Calculated properties

Crystal & Space group & Functional & Mixing enthalpy with respect to I41md NbP and I41md NbAs [meV per atom] \\
\hline
ordered NbAs$_{0.25}$P$_{0.75}$ & P1, no. 1 & PET-OMAD-S (machine-learned potential) & 9.027 \\